formula	case	theory	remark	density of states at the Fermi level in cation plane 1 [per eV per cation]	density of states at the Fermi level in cation plane 2 [per eV per cation]	density of states at the Fermi level in cation plane 3 [per eV per cation]	density of states at the Fermi level in cation plane 4 [per eV per cation]	density of states at the Fermi level in cation plane 5 [per eV per cation]	density of states at the Fermi level in cation plane 6 [per eV per cation]
metal-ferroelectric-metal stack of (001)-oriented P4mm PbZr0.5Ti0.5O3 and Al(001) electrodes at zero bias	16 cation planes thick, ending in (Zr,Ti)O2 below and PbO above, ordered alloy, fcc Al strained to fit the film, abrupt single-domain model, polarized away from the top interface, planes counted from the interface that the polarization points away from	r2SCAN+rVV10	not checked against measurements	0.035	0.0053	0.00042	0.00014	1e-05	5.3e-06